Task: estimate the r2SCAN+rVV10 result for Pca2₁ ZrO2 with 6.25% In on cation sites, compensated by vacancies on 1.56% of O sites ((001) film, -2% biaxial strain, one Zr30In2O63 SQS) (remark: not checked against measurements).
Answer: lattice parameter a 5.164 Å, b 4.968 Å and cell parameter c 5.170 Å